Computed values

Compound  System  Method  Remark  Result
COH on Rh(211)  -  rev-vdW-DF2  this method missed its lab check  formation energy (gas-phase references: CH₄, H₂O, H₂) 0.90 eV
O₂ as a molecular interstitial in a low-density model of amorphous InGaZnO₄ at 5.53 g/cm³  at a site beside a void where it rests at charge 0 as a triplet O2 molecule, with O bonded to no metal, and O bonded to no metal, Fermi level at the conduction band minimum, against O2 gas  HSE06  a learned potential made the glass; not checked against measurements, and a related check on crystals missed; without dispersion; one site in one model; includes a lasting rearrangement of the glass  defect formation energy E^f[X^q] for q = -1 0.02 eV; defect formation energy E^f[X^q] for q = -2 0.01 eV
CH2C adsorbed on Hf/N-terminated HfN(100)  -  RPBE//rev-vdW-DF2  the same calculation in rev-vdW-DF2 missed its lab check; the program warned about an electronic state  formation energy w.r.t. CH₄(g) + H₂(g) 3.60 eV
flake-C13 adsorbed on Ru(10-15)  flake-C13: three fused rings of six bare carbon atoms, around one that they share  rev-vdW-DF2  this method missed its lab check  formation energy w.r.t. CH₄(g) + H₂(g) 18.26 eV
V_O defect in amorphous In-Ga-Zn oxide, In/Ga/Zn = 2/1/2  mean over sites, Fermi level at the conduction band minimum, against ½O2  HISS  a learned potential made the glass; not checked against measurements  defect formation energy E^f[X^q] for q = +2 3.86 eV
interstitial H in a non-crystalline In-Ga-Zn mixed oxide (In:Ga:Zn = 3:1:2 by moles of metal)  mean over sites, Fermi level at the conduction band minimum, against ½H2  r2SCAN  a learned potential made the glass; not checked against measurements  defect formation energy E^f[X^q] for q = +1 -1.12 eV; DFE in charge state -1 (hydride only in charge state -1) 1.40 eV
SiHI₂ on Si-terminated TaSi₂(101̄2)  -  RPBE//rev-vdW-DF2  the same calculation in rev-vdW-DF2 missed its lab check; some starts fell apart, so it may be short-lived  formation energy (gas-phase references: HI, SiH₄, H₂) -1.48 eV
chain-C6 adsorbed on Al-terminated γ-TiAl(110)  chain-C6: a chain of bare carbon atoms  rev-vdW-DF2  this method missed its lab check  formation energy w.r.t. CH₄(g) + H₂(g) 7.82 eV